YAgGa (P-6m2) was studied in DFT (r2SCAN), where its density of states within about 0.4 eV of the Fermi level equals 0.434 states/eV per atom, its Drude plasma energy (mean over directions) equals 3.473 eV, its Drude plasma energy (in the basal plane) equals 3.285 eV, its Drude plasma energy (along c) equals 3.821 eV, its resistivity times mean free path, ρλ (mean over directions) equals 24.34 10⁻¹⁶ Ω m² and its resistivity times mean free path, ρλ (in the basal plane) equals 30.05 10⁻¹⁶ Ω m².
Within hybrid DFT (HSE06), Cu₂V (Cmcm) (on the lattice of VAu2) (remark: doubtful: the cell isn't fully relaxed) is found to have a density of states within about 0.4 eV of the Fermi level of 0.308 states/eV per atom, a spin polarisation near the Fermi level of -16.64 % and a largest spin moment on one atom of 2.804 μB.
Within HISS+SOC, SnNb₂Sc₂Ge (Imma) is found to have a density of states within about 0.4 eV of the Fermi level of 0.626 states/eV per atom.
In4AsN3 (Pm-3m) was studied in DFT (r2SCAN), where its density of states within about 0.4 eV of the Fermi level equals 0.298 states/eV per atom and its highest zone-centre vibration of the computed cell equals 335.8 cm⁻¹.
SrZn5 (P6/mmm) was studied in vdW-DF2, where its density of states within about 0.4 eV of the Fermi level equals 0.454 states/eV per atom.
NiPt₂Mg (C2/m) was studied in r2SCAN+rVV10, where its density of states within about 0.4 eV of the Fermi level equals 0.645 states/eV per atom, its spin polarisation near the Fermi level equals -39.94 % and its largest spin moment on one atom equals 0.835 μB.
CuNi₃Mn₂ (P4/mmm) (on the lattice of Mn2Pd3Cu) was studied in DFT-LDA, where its density of states within about 0.4 eV of the Fermi level equals 0.985 states/eV per atom and its largest spin moment on one atom equals 3.352 μB.
Within DFT-LDA, KNa₂ (P6₃/mmc) is found to have a density of states within about 0.4 eV of the Fermi level of 0.532 states/eV per atom.
GaIn₂Cu₃Te₆ (Cm) was studied in hybrid DFT (HSE06), where its density of states within about 0.4 eV of the Fermi level equals 0.058 states/eV per atom and its energy of mixing from CuGaTe2 and CuInTe2 in the R3m structure equals -0.543 meV/atom.
Within r2SCAN+SOC, MnIr5 (P2/m) is found to have a density of states within about 0.4 eV of the Fermi level of 0.861 states/eV per atom, a largest spin moment on one atom of 3.415 μB and a largest orbital moment on one atom, in size of 0.086 μB.
Ni₄Cr (I4/m) was studied in DFT (PBEsol), where its density of states within about 0.4 eV of the Fermi level equals 1.344 states/eV per atom.
Cr₂WO₈ (P3̄m1) was studied in r2SCAN+rVV10, where its density of states within about 0.4 eV of the Fermi level equals 0.311 states/eV per atom.
Ta₂Y₅O₁₂ (C2/m) was studied in HLE17 (remark: doubtful: a missing or small moment may come from starting with too little spin, or none), where its density of states within about 0.4 eV of the Fermi level equals 0.076 states/eV per atom.
Within DFT (r2SCAN), TaW2N3 (P31m) is found to have a density of states within about 0.4 eV of the Fermi level of 0.507 states/eV per atom.
Within DFT (PBEsol), Au₄Zr (I4/m) is found to have a density of states within about 0.4 eV of the Fermi level of 0.425 states/eV per atom and a highest zone-centre vibration of the computed cell of 187.7 cm⁻¹.
Au₂Mo₃Ta (Amm2) was studied in DFT (r2SCAN), where its density of states within about 0.4 eV of the Fermi level equals 0.654 states/eV per atom and its highest zone-centre vibration of the computed cell equals 229.6 cm⁻¹.